Computed values

At the DFT (r2SCAN) level, cubic LiPmPtSn (No. 216) shows a mean atoms-in-molecules (AIM) charge on Li of 0.85 e, a mean atoms-in-molecules (AIM) charge on Pm of 1.40 e, a mean atoms-in-molecules (AIM) charge on Pt of -1.75 e and a mean atoms-in-molecules (AIM) charge on Sn of -0.49 e.
At the DFT (r2SCAN) level, cubic PdPtZnAl (No. 216) shows a calculated E_gap with SO coupling of 0.00 eV.
According to DFT (r2SCAN), tetragonal Mg6CuZn (No. 139) has an absorption cross section per particle volume (C_abs/V) for a small sphere immersed in water, 400 to 700 nm of 5.7 μm²/μm³ and an absorption cross section per particle volume (C_abs/V) for a small sphere immersed in water, 700 to 1350 nm of 1.7 μm²/μm³.
According to DFT (r2SCAN), NiPt (I4/mmm) has a magnitude of ms(Ni) with SOC of 0.92 μB and a net spin magnetic moment including spin–orbit interaction of 1.14 μB per formula unit.
According to r2SCAN+rVV10, monoclinic Cs3Y2BiSe6 (No. 12) has a principal component of the electric field gradient at the yttrium site of 1.66 ×10²¹ V/m², an Y quadrupolar asymmetry parameter ηQ of 0.03, a principal component of the electric field gradient at the bismuth site of -6.54 ×10²¹ V/m², a Bi quadrupolar asymmetry parameter ηQ of 0.04, an absolute value of the nuclear quadrupole coupling constant of bismuth of 66.7 MHz and a highest Bi NQR frequency of 11.1 MHz.
According to r2SCAN+U, cubic Sr2ZnFeO6 (No. 225) has a mean atoms-in-molecules (AIM) basin volume for Sr of 15.3 Å^3, a mean atoms-in-molecules (AIM) basin volume for Zn of 7.7 Å^3, a mean atoms-in-molecules (AIM) basin volume for Fe of 6.1 Å^3 and a mean atoms-in-molecules (AIM) basin volume for O of 11.9 Å^3.
According to DFT (r2SCAN), orthorhombic Nd2Ru3Ge5 (No. 72) has a real dielectric function ε1(633 nm) of 9.3 and an imaginary part of the relative permittivity at 633 nm of 17.
According to r2SCAN+U, BiCuF5 (C2/c) has a magnitude of ms(Cu) with SOC of 0.79 μB.